Calculated properties

According to r2SCAN+SOC, As substituting for Ge in La4GeTe3 (Cmmm) (1 in 4) has a mean density of states in a window of roughly ±0.4 eV centred on EF of 0.471 states/eV per atom.
At the r2SCAN+D3(BJ) level, the (001) surface of BaIn2Ir4Sn4 (I-42m) (9.6 Å film) shows a work function of 4.47 eV.
At the HSE06 level, Zn2PAt (I-42d, no. 122) shows a formation energy per atom of -0.53 eV atom⁻¹.
At the r2SCAN-L level, the point defect Br_C in tetragonal yttrium dicarbide (I4/mmm, no. 139) (site fraction 1/16) (remark: doubtful: it includes the strain energy of another functional's geometry) shows a substitutional energy of 2.67 eV.
According to PET-OMAD-S+D3(BJ) (machine-learned potential), Cu2ZnSiS3Te (Cm) has a G_Hill of 31.31 GPa, an E_VRH of 83.43 GPa, a ν (Hill average) of 0.332, a polycrystalline longitudinal sound velocity of 5.025 km s⁻¹, a polycrystalline transverse sound velocity of 2.520 km s⁻¹ and a Debye temperature (elastic) of 317.0 K.
At the r2SCAN+D3(BJ)-ATM level, the (001) surface of Nb4InTe4Se4 (F-43m, no. 216) (16.5-Å-thick slab) shows a work function of 5.10 eV.
According to optPBE-vdW, SnGe (P-1, no. 2) has a mean density of states in a window of roughly ±0.4 eV centred on EF of 0.081 states/eV per atom.
According to PET-MAD-S 1.6 (machine-learned potential), the (101) surface of Nb2Rh (I4/mcm) (6.0 Å film) has a surface energy of 2.45 J/m².